Calculated properties

With r2SCAN, we obtain for Ba3GaAlSi2 (Imm2) an avg. Bader charge (Ba) of 1.16 e, an avg. Bader charge (Ga) of -0.91 e, an avg. Bader charge (Al) of 0.91 e and an avg. Bader charge (Si) of -1.75 e.
Calculations on Pd12In3Sb (P4/mmm) with r2SCAN yield a cell volume per atom of 16 Å³ per atom.
Calculations on InNbO4 (Cmcm) with r2SCAN yield a single-crystal elastic constant C11 of 186 GPa, a single-crystal elastic constant C12 of 69.9 GPa, a single-crystal elastic constant C13 of 57.9 GPa, a single-crystal elastic constant C22 of 84.5 GPa, a single-crystal elastic constant C23 of 40.3 GPa and a single-crystal elastic constant C33 of 126 GPa.
Calculations on CaMg9Zn2 (I41/amd) with r2SCAN yield a ħω_p of 3.40 eV, a root-mean-square Fermi velocity of 5.43 ×10⁵ m/s, a resistivity–mean free path product (ρλ) of 25.5 ×10⁻¹⁶ Ω m², a minimum plasma energy ħω_p of 3.08 eV, a maximum plasma frequency of 3.55 eV and a resistivity scaling figure of merit ρλ for the best axis of 24.7 ×10⁻¹⁶ Ω m².
With HSE06, we obtain for Cs3PuBr7 (Cm) a calculated Eg of 1.8 eV.
With r2SCAN, we obtain for HfNb11 (Cmmm) a single-crystal elastic constant C44 of 10.9 GPa, a single-crystal elastic constant C55 of 11.3 GPa and a single-crystal elastic constant C66 of 52.5 GPa.
Calculations on NaInUCl6 (P-31c) with r²SCAN+U yield an abs(m_spin) on U (SOC) of 1.78 μB and a total spin magnetic moment with spin-orbit coupling of 1.90 μB per formula unit.
Calculations on Au2Bi (I4/mmm) with r2SCAN yield an unscreened Drude plasma frequency ħω_p of 6.84 eV, a minimum unscreened plasma energy over polarizations of 6.64 eV, a lowest plasmon energy ħω_pl of 10.63 eV, a −ε′/ε″ (633 nm) of 0.47, a solar absorptance at zero transmittance of 28 % and a fraction of daylight transmitted by a 10-nm-thick film of 12 %.
With r2SCAN, we obtain for YWFe11 (Imm2) a resistivity × MFP, worst axis of 23.0 ×10⁻¹⁶ Ω m² and a current spin polarisation P of 28 %.
With r²SCAN+U+rVV10, we obtain for CuFe2I6Br2 (P-1) a calculated minimum direct band gap of 0.46 eV and a calculated band gap including spin-orbit coupling of 0.30 eV.
Calculations on Ca2HfSnN4 (P2/m) with r²SCAN shifted to the HSE06 gap yield a n(0) of 2.59, a high-frequency dielectric constant of 6.69, a n at 589 nm of 2.78, a birefringence in the long-wavelength limit of 0.188, a Δn at 589 nm of 0.276 and a direct absorption edge (α = 1 μm⁻¹) of 2.48 eV.
Calculations on CaNi2Zn5 (Immm) with r2SCAN yield an elastic shear modulus of 27.9 GPa, a Young's modulus E of 73.8 GPa, a Poisson's coefficient ν of 0.32, a mass per unit volume of 6.28 g/cm³, a modulus of hydrostatic compression of 67.4 GPa and a Ranganathan–Ostoja-Starzewski anisotropy index of 0.54.
With r²SCAN+U, we obtain for kröhnkite (Na2Cu(SO4)2·2H2O) a spin splitting between the valence band edges of 0.03 eV and a CBM offset between the two spin channels of 3.37 eV.
With r2SCAN, we obtain for Ni2NbGa (P63/mmc) an avg. Bader charge (Ni) of -0.71 e, an avg. Bader charge (Nb) of 1.29 e and an avg. Bader charge (Ga) of 0.12 e.
Calculations on KH7C3O3 (C2/m) with r²SCAN+rVV10 yield a m*e (∥ layers) of 0.68 m_0, an electron effective mass mn* (density of states) of 1.2 m_0, an effective density of states for electrons at T = 300 K of 3.4e+19 cm⁻³, an energy separation to the next conduction band of 0.70 eV, a hole effective mass mh* of 2.4 m_0 and an effective mass of holes within the layers of 1.7 m_0.
With r²SCAN+rVV10, we obtain for La4SnAs2S (P2/m) a bulk modulus of 66 GPa.
Calculations on LiY4BiS8 (R3m) with r²SCAN+rVV10 shifted to the HSE06 gap yield a n(0) of 2.39, a high-frequency dielectric constant of 5.71, a n at 589 nm of 2.54, a birefringence in the long-wavelength limit of 0.020, a Δn at 589 nm of 0.028 and an Abbe's number of 12.
With r2SCAN, we obtain for CsNaSeO4 (P63) an avg. Bader charge (Cs) of 0.90 e, an avg. Bader charge (Na) of 0.90 e, an avg. Bader charge (Se) of 2.96 e and an avg. Bader charge (O) of -1.19 e.
With HSE06, we obtain for Al2SbTe4 (P4/nnc) a calculated minimum direct band gap of 2.07 eV, a calculated band gap including spin-orbit coupling of 1.72 eV and a calculated minimum vertical band gap in the presence of SOC of 1.89 eV.
Calculations on Ti5CrFe4 (P4/mmm) with r2SCAN yield an intensity reflection coefficient at 450 nm of 59 %, an intensity reflection coefficient at 550 nm of 58 %, an intensity reflection coefficient at 633 nm of 58 % and an intensity reflection coefficient at 650 nm of 57 %.
Calculations on SrTaGe3 (P63/mmc) with r2SCAN yield a resistivity × MFP, worst axis of 34.6 ×10⁻¹⁶ Ω m².
With r2SCAN, we obtain for YIr2Al3 (P6/mmm) a local magnetic moment on Y of 0.09 μB and a local magnetic moment on Ir of 0.06 μB.
Calculations on HgNp2I6 (P-31m) with r²SCAN+rVV10 yield an avg. Bader charge (Hg) of -0.03 e, an avg. Bader charge (Np) of 1.82 e and an avg. Bader charge (I) of -0.60 e.
With r²SCAN+rVV10 shifted to the HSE06 gap, we obtain for CdCl2-type CdBr2 a direct absorption edge (α = 1 μm⁻¹) of 4.27 eV, a calculated energy difference ΔE (absorption onset minus band gap) of 0.25 eV, a direct absorption edge (α = 10 μm⁻¹) of 4.95 eV, an α_direct at λ = 589 nm of 0.00 per μm and an ideal solar cell efficiency η (thickness L = 0.5 μm, direct absorption) of 0.0 %.